At the HSE06 on r²SCAN geometries level, an In atom (bonded to 4 O and 1 H; to 6 O without the defect; 1.92 Å from the defect) at an O vacancy holding one H (charge -1; as H on metal; the missing O was bonded to 1 In, 1 Ga and 2 Zn; nearest metals Zn at 1.7 Å, Zn at 1.8 Å, Ga at 1.8 Å, In at 2.6 Å and Zn at 3.3 Å) in a-InGaZnO4 (cooling rate 270 K/ps) (remark: such values missed their lab check, which had only other elements; a learned potential made the glass; it may ionize in a larger cell; metals trap two of the electrons, and in HSE06 such forms are almost never as stable as charge +1) shows a ¹¹⁵In quadrupolar coupling constant C_Q of 224 MHz.